Calculated properties

Crystal, Case, Method, Remark, Co-adsorption energy of both molecules before reaction (negative if bound) [eV], Reaction energy (from the separated reactants to the separated products) [eV], "Reaction energy (from the separated reactants to the separated products, at the best site found) [eV]", "Reaction energy (from the separated reactants to the adsorbed products, before desorption) [eV]", Desorption energy of both gaseous products [eV]
OH-covered amorphous SiO2 (4.1 nm⁻²), "etch step (*O)3Si(OH) + HF(g) + HF(g) → (*O)3SiF + HF(g) + H2O(g) (HF replacing OH, with a second HF as the proton's relay), starting geometry around one Si atom: Si-O bonds of 1.59, 1.61, 1.64 and 1.65 Å, in a cell of 1.45 nm²", r²SCAN+rVV10, "not checked against measurements; one patch of a glass that a learned potential made; one site of one small amorphous model; the surface is metastable, as it has a lower form", -1.47, -0.16, -0.30, -0.99, 0.83